Computed values

Hg5Se4Te (space group No. 119), uniaxial [001] strain of +2% | Stillinger-Weber (force field) | energy relative to the unstrained cell: 1.287 meV/atom | uniaxial stress, positive in tension: 0.713 GPa
ZrSnO4 (space group No. 164), (0001)-plane biaxial strain: +0.75% | PET-OMat-S+D3(BJ) (machine-learned potential) | energy relative to the unstrained cell: 1.816 meV/atom | mean in-plane stress, positive in tension: 2.823 GPa
Mo2Te3S, two-dimensional crystal, in-plane εxx = εyy = +2.4% | DFT (LDA) | energy relative to the unstrained cell: 14.38 meV/atom | mean in-plane stress, positive in tension: 2.789 N/m
Ga4TeSe3 (space group No. 156), uniaxial [11-20] strain of +1.2% | SevenNet-l3i5+D3(BJ) (machine-learned potential) | energy relative to the unstrained cell: 0.570 meV/atom | uniaxial stress, positive in tension: 0.575 GPa
CSi2 (space group No. 12), (100)-plane biaxial strain: -1.6% | MEAM (force field) | energy relative to the unstrained cell: 5.150 meV/atom | mean in-plane stress, positive in tension: -3.349 GPa
Hf3Co2Si3 (space group No. 63), +2% equibiaxial strain in (001), other strain components zero | DFT (PBE) (remark: doubtful) | energy relative to the unstrained cell: 14.87 meV/atom
SiGe (space group No. 8), uniaxial [100] strain of +1.5% | DFT (PBEsol) | energy relative to the unstrained cell: 2.530 meV/atom | uniaxial stress, positive in tension: 2.343 GPa
Ga4TeSe2S (space group No. 156), (0001)-plane biaxial strain: -2.4% | PBE+D3(BJ) | energy relative to the unstrained cell: 10.06 meV/atom | mean in-plane stress, positive in tension: -2.804 GPa